DFT results

When an O atom (bonded to 1 In, 1 Ga and 2 Zn; to 2 In, 1 Ga and 1 Zn without the defect; 2.78 Å from the defect) at an O vacancy (charge +2; the missing O was bonded to 2 In and 2 Zn; nearest metals In at 2.0 Å, Zn at 2.5 Å, In at 2.6 Å, Zn at 3.1 Å and Zn at 3.3 Å) in low-density a-InGaZnO$_{4}$ model with ρ = 5.53 g·cm⁻³ is calculated with HSE06 on r²SCAN geometries (remark: such values missed their lab check; a learned potential made the glass; includes a lasting rearrangement of the glass), the ¹⁷O quadrupole coupling C_Q (eQV_zz/h) is 3.43 MHz.